First-principles data

- am-InGaZnO4, O atom (neighbours Ga at 1.80 Å (which has 4 O), Ga at 1.98 Å (5 O), In at 2.15 Å (6 O)), undefected host, quenched structure no. 6, broadening width 1 eV, energies corrected to reproduce the experimental peak in ZnO: LAK with a full core hole on r²SCAN geometries (remark: such values missed their lab check; a learned potential made the glass) onset of the O K-edge absorption (where the cross-section reaches 0.25 Mb) 532.11 eV, centroid of the O K-edge absorption (over 528 to 548 eV) 538.64 eV, peak energy of the O K-edge absorption (1st of 4 peaks) 534.2 eV, peak energy of the O K-edge absorption (2nd of 4 peaks) 537.5 eV, peak energy of the O K-edge absorption (3rd of 4 peaks) 540.7 eV, peak energy of the O K-edge absorption (4th of 4 peaks) 544.1 eV